Relaxed structures from a DFT study of SiHCl3 adsorbed on Si-terminated IrSi(011) (axes b < a < c) precovered with 2.5 CH2CHCH2 per nm²

They can include metastable forms and reference structures, such as a clean host or a free molecule. Learned potentials proposed many of the starting structures, and made any amorphous part.

A slab (C12Cl3H21Ir48Si49), relaxed in rev-vdW-DF2 with the first 48 atoms held:
133
Lattice="13.176 0 0 -5.5698 11.9409 0 0 0 27.5" pbc="T T F"
Si 6.923 2.416 6
Si -0.296 2.818 6
Si 2.237 5.401 6
Si 8.194 5.803 6
Si -2.449 8.386 6
Si 3.507 8.788 6
Si 6.04 11.371 6
Si -1.179 11.774 6
Ir 0.398 0.6 6.788
Ir 4.62 2.107 6.788
Ir 8.888 3.585 6.788
Ir -0.066 5.092 6.788
Ir 4.201 6.571 6.788
Ir 8.423 8.078 6.788
Ir -0.485 9.556 6.788
Ir 3.737 11.063 6.788
Ir 6.696 0.194 7.05
Ir 10.963 1.672 7.05
Ir 2.009 3.179 7.05
Ir 6.277 4.657 7.05
Ir -2.677 6.164 7.05
Ir 1.59 7.643 7.05
Ir 5.812 9.15 7.05
Ir -3.096 10.628 7.05
Si 2.703 0.961 7.837
Si 8.66 1.364 7.837
Si 11.193 3.947 7.837
Si 3.973 4.349 7.837
Si 6.506 6.932 7.837
Si -0.713 7.334 7.837
Si 1.82 9.917 7.837
Si 7.777 10.319 7.837
Si 12.434 0.724 8.916
Si 5.215 1.126 8.916
Si 7.747 3.709 8.916
Si 0.528 4.111 8.916
Si 3.061 6.694 8.916
Si 9.018 7.096 8.916
Si -1.625 9.68 8.916
Si 4.331 10.082 8.916
Ir 10.131 0.415 9.704
Ir 1.222 1.894 9.704
Ir 5.444 3.401 9.704
Ir 9.712 4.879 9.704
Ir 0.758 6.386 9.704
Ir 5.025 7.864 9.704
Ir -3.929 9.371 9.704
Ir 0.339 10.849 9.704
Ir 7.513 1.494 9.922
Ir -1.371 2.955 9.885
Ir 2.827 4.479 9.919
Ir 7.119 5.941 9.884
Ir -1.86 7.466 9.922
Ir 2.432 8.926 9.884
Ir 6.631 10.451 9.923
Ir -2.255 11.91 9.888
Si 3.496 2.264 10.699
Si 9.534 2.63 10.682
Si -1.196 5.252 10.697
Si 4.848 5.615 10.677
Si 7.298 8.236 10.699
Si 0.16 8.602 10.68
Si 2.61 11.222 10.698
Si -4.522 11.583 10.688
Si 0.097 2.01 11.902
Si 6.04 2.413 11.887
Si 8.59 4.996 11.906
Si 1.352 5.401 11.881
Si 3.903 7.98 11.903
Si -3.332 8.391 11.888
Si -0.786 10.967 11.909
Si 5.161 11.373 11.886
Ir 10.932 1.745 12.504
Ir 6.247 4.728 12.497
Ir 1.561 7.713 12.496
Ir -3.126 10.702 12.525
Ir 6.766 0.206 12.568
Ir 8.315 2.744 12.644
Ir 2.079 3.196 12.556
Ir 3.629 5.729 12.638
Ir -2.605 6.18 12.569
Ir -1.057 8.714 12.645
Ir 5.882 9.161 12.564
Ir 4.108 1.231 12.675
Ir -0.579 4.212 12.664
Ir 7.913 7.199 12.671
Ir 3.229 10.185 12.666
Ir 7.434 11.702 12.65
Si 4.376 3.518 13.548
Si -0.308 6.499 13.544
Si 0.942 9.841 13.55
Si 9.062 0.529 13.551
Si 1.815 0.906 13.563
Si 10.308 3.878 13.558
Si 5.622 6.857 13.553
Si 8.174 9.482 13.553
C 6.815 0.159 14.812
C 2.118 3.191 14.793
C -2.546 6.139 14.814
C 5.918 9.117 14.806
H 1.423 4.003 15.045
H 6.102 0.95 15.081
H 9.934 6.945 15.081
H 5.2 9.906 15.066
C 1.594 1.82 15.223
C 10.118 4.759 15.234
C 5.434 7.727 15.231
C 0.754 10.71 15.226
C 8.242 0.509 15.269
C 3.548 3.514 15.261
C -1.111 6.467 15.265
C 7.34 9.481 15.266
H 0.513 1.85 15.439
H 9.042 4.787 15.476
H 4.363 7.737 15.493
H -0.321 10.727 15.464
H 8.289 1.508 15.732
H 3.61 4.51 15.729
H -1.049 7.456 15.745
H 7.369 10.49 15.707
H -3.002 10.799 15.906
H 3.949 2.766 15.964
H -0.695 5.713 15.953
H 7.753 8.762 15.993
H 3.092 11.713 15.973
H 2.118 1.415 16.103
H 10.664 4.317 16.083
H 6.002 7.294 16.069
H 1.298 10.273 16.079
Si -2.857 10.764 17.38
Cl 4.205 0.101 17.966
Cl -2.389 8.856 17.96
Cl -4.594 11.336 18.301

A slab (C12Cl3H21Ir48Si49), relaxed in rev-vdW-DF2 with the first 48 atoms held:
133
Lattice="13.176 0 0 -5.5698 11.9409 0 0 0 27.5" pbc="T T F"
Si 6.923 2.416 6
Si -0.296 2.818 6
Si 2.237 5.401 6
Si 8.194 5.803 6
Si -2.449 8.386 6
Si 3.507 8.788 6
Si 6.04 11.371 6
Si -1.179 11.774 6
Ir 0.398 0.6 6.788
Ir 4.62 2.107 6.788
Ir 8.888 3.585 6.788
Ir -0.066 5.092 6.788
Ir 4.201 6.571 6.788
Ir 8.423 8.078 6.788
Ir -0.485 9.556 6.788
Ir 3.737 11.063 6.788
Ir 6.696 0.194 7.05
Ir 10.963 1.672 7.05
Ir 2.009 3.179 7.05
Ir 6.277 4.657 7.05
Ir -2.677 6.164 7.05
Ir 1.59 7.643 7.05
Ir 5.812 9.15 7.05
Ir -3.096 10.628 7.05
Si 2.703 0.961 7.837
Si 8.66 1.364 7.837
Si 11.193 3.947 7.837
Si 3.973 4.349 7.837
Si 6.506 6.932 7.837
Si -0.713 7.334 7.837
Si 1.82 9.917 7.837
Si 7.777 10.319 7.837
Si 12.434 0.724 8.916
Si 5.215 1.126 8.916
Si 7.747 3.709 8.916
Si 0.528 4.111 8.916
Si 3.061 6.694 8.916
Si 9.018 7.096 8.916
Si -1.625 9.68 8.916
Si 4.331 10.082 8.916
Ir 10.131 0.415 9.704
Ir 1.222 1.894 9.704
Ir 5.444 3.401 9.704
Ir 9.712 4.879 9.704
Ir 0.758 6.386 9.704
Ir 5.025 7.864 9.704
Ir -3.929 9.371 9.704
Ir 0.339 10.849 9.704
Ir 7.513 1.495 9.922
Ir -1.371 2.955 9.885
Ir 2.826 4.479 9.921
Ir 7.119 5.941 9.885
Ir -1.86 7.465 9.922
Ir 2.432 8.926 9.884
Ir 6.63 10.45 9.922
Ir -2.254 11.911 9.886
Si 3.494 2.264 10.7
Si 9.534 2.631 10.681
Si -1.194 5.251 10.7
Si 4.848 5.615 10.679
Si 7.298 8.235 10.7
Si 0.16 8.601 10.679
Si 2.61 11.222 10.696
Si -4.525 11.585 10.683
Si 0.098 2.01 11.904
Si 6.04 2.415 11.887
Si 8.589 4.997 11.906
Si 1.352 5.399 11.884
Si 3.902 7.979 11.903
Si -3.333 8.388 11.888
Si -0.785 10.967 11.907
Si 5.16 11.373 11.884
Ir 10.933 1.745 12.503
Ir 6.246 4.729 12.502
Ir 1.561 7.712 12.497
Ir -3.127 10.7 12.508
Ir 6.768 0.208 12.564
Ir 8.316 2.745 12.644
Ir 2.079 3.193 12.563
Ir 3.629 5.728 12.64
Ir -2.606 6.179 12.569
Ir -1.056 8.714 12.643
Ir 5.881 9.162 12.562
Ir 7.434 11.701 12.646
Ir 4.109 1.229 12.674
Ir -0.578 4.214 12.67
Ir 7.912 7.2 12.672
Ir 3.23 10.184 12.664
Si 9.064 0.53 13.548
Si 0.945 9.842 13.546
Si 1.818 0.894 13.561
Si 4.375 3.516 13.551
Si 10.308 3.878 13.558
Si -0.31 6.501 13.55
Si 5.62 6.86 13.555
Si 8.172 9.485 13.553
C 6.819 0.166 14.806
C 2.119 3.169 14.803
C -2.555 6.142 14.814
C 5.916 9.125 14.804
H 6.11 0.964 15.071
H 1.417 3.974 15.06
H 9.914 6.941 15.076
H 5.204 9.921 15.062
C 1.605 1.79 15.227
C 10.12 4.757 15.235
C 5.42 7.739 15.228
C 0.751 10.721 15.218
C 8.246 0.51 15.267
C 3.548 3.506 15.266
C -1.126 6.486 15.269
C 7.339 9.475 15.267
H -0.33 10.732 15.425
H 0.525 1.816 15.452
H 9.046 4.779 15.485
H 4.345 7.755 15.474
H 8.297 1.508 15.732
H 3.602 4.503 15.732
H -1.074 7.484 15.736
H 7.388 10.476 15.727
H 3.957 2.764 15.971
H -0.709 5.745 15.97
H 7.75 8.74 15.978
H 3.091 11.71 15.969
H 2.133 1.366 16.095
H 10.675 4.319 16.08
H 5.974 7.307 16.076
H 1.281 10.283 16.079
Cl -2.719 10.022 16.735
H 4.436 0.48 17.1
Si -1.763 11.377 17.933
Cl -0.331 10.425 19.038
Cl 2.441 0.307 19.181

A slab (C12Cl3H21Ir48Si49), relaxed in rev-vdW-DF2 with the first 48 atoms held:
133
Lattice="13.176 0 0 -5.5698 11.9409 0 0 0 27.5" pbc="T T F"
Si 6.923 2.416 6
Si -0.296 2.818 6
Si 2.237 5.401 6
Si 8.194 5.803 6
Si -2.449 8.386 6
Si 3.507 8.788 6
Si 6.04 11.371 6
Si -1.179 11.774 6
Ir 0.398 0.6 6.788
Ir 4.62 2.107 6.788
Ir 8.888 3.585 6.788
Ir -0.066 5.092 6.788
Ir 4.201 6.571 6.788
Ir 8.423 8.078 6.788
Ir -0.485 9.556 6.788
Ir 3.737 11.063 6.788
Ir 6.696 0.194 7.05
Ir 10.963 1.672 7.05
Ir 2.009 3.179 7.05
Ir 6.277 4.657 7.05
Ir -2.677 6.164 7.05
Ir 1.59 7.643 7.05
Ir 5.812 9.15 7.05
Ir -3.096 10.628 7.05
Si 2.703 0.961 7.837
Si 8.66 1.364 7.837
Si 11.193 3.947 7.837
Si 3.973 4.349 7.837
Si 6.506 6.932 7.837
Si -0.713 7.334 7.837
Si 1.82 9.917 7.837
Si 7.777 10.319 7.837
Si 12.434 0.724 8.916
Si 5.215 1.126 8.916
Si 7.747 3.709 8.916
Si 0.528 4.111 8.916
Si 3.061 6.694 8.916
Si 9.018 7.096 8.916
Si -1.625 9.68 8.916
Si 4.331 10.082 8.916
Ir 10.131 0.415 9.704
Ir 1.222 1.894 9.704
Ir 5.444 3.401 9.704
Ir 9.712 4.879 9.704
Ir 0.758 6.386 9.704
Ir 5.025 7.864 9.704
Ir -3.929 9.371 9.704
Ir 0.339 10.849 9.704
Ir 7.514 1.494 9.921
Ir -1.371 2.955 9.886
Ir 2.826 4.48 9.922
Ir 7.119 5.941 9.884
Ir -1.86 7.464 9.922
Ir 2.432 8.926 9.884
Ir 6.63 10.45 9.922
Ir -2.255 11.911 9.885
Si 3.492 2.267 10.698
Si 9.535 2.629 10.682
Si -1.192 5.25 10.701
Si 4.847 5.616 10.679
Si 7.296 8.236 10.699
Si 0.161 8.6 10.678
Si 2.612 11.22 10.699
Si -4.527 11.587 10.681
Si 0.1 2.011 11.909
Si 6.044 2.417 11.882
Si 8.591 4.995 11.904
Si 1.356 5.399 11.887
Si 3.903 7.982 11.905
Si -3.333 8.383 11.883
Si -0.787 10.963 11.901
Si 5.157 11.373 11.888
Ir 10.932 1.744 12.509
Ir 6.248 4.731 12.5
Ir 1.56 7.714 12.499
Ir -3.127 10.698 12.499
Ir 6.761 0.204 12.558
Ir 8.316 2.745 12.645
Ir 2.085 3.192 12.571
Ir 3.632 5.731 12.643
Ir -2.605 6.176 12.569
Ir -1.058 8.712 12.64
Ir 5.885 9.164 12.564
Ir 7.435 11.702 12.648
Ir 4.113 1.23 12.665
Ir -0.574 4.214 12.673
Ir 7.913 7.198 12.669
Ir 3.226 10.185 12.673
Si 4.383 3.516 13.546
Si 8.182 9.483 13.547
Si 9.051 0.529 13.553
Si 1.825 0.888 13.557
Si 10.308 3.878 13.558
Si -0.308 6.501 13.551
Si 5.622 6.864 13.557
Si 0.933 9.843 13.553
C 6.784 0.169 14.798
C 2.15 3.147 14.817
C -2.557 6.139 14.813
C 5.934 9.13 14.806
H 6.066 0.96 15.053
H 1.42 3.924 15.083
H 9.908 6.934 15.073
H 5.226 9.928 15.065
C 1.691 1.75 15.243
C 10.125 4.753 15.237
C 5.433 7.747 15.232
C 0.728 10.722 15.226
C 8.204 0.526 15.262
C 3.571 3.527 15.265
C -1.129 6.49 15.268
C 7.361 9.475 15.263
H 9.053 4.769 15.495
H 4.359 7.769 15.482
H -0.347 10.73 15.474
H 0.636 1.752 15.553
H 8.248 1.53 15.715
H 3.607 4.543 15.694
H -1.081 7.492 15.727
H 7.418 10.482 15.709
H 3.997 2.818 15.993
H -0.711 5.755 15.975
H 7.775 8.747 15.98
H 3.046 11.736 15.977
H 2.295 1.309 16.052
H 10.688 4.315 16.078
H 5.988 7.312 16.079
H 1.288 10.295 16.073
Cl 11.362 1.084 16.427
Si 11.53 0.124 18.225
Cl 4.891 10.32 18.156
Cl -5.246 11.647 18.586
H 11.003 0.979 19.307
